GGA-PBEsol predicts that tetragonal GeSb$_2$Se$_4$ [I-4m2] (at 2 GPa) has a volumetric strain of -3.180 %.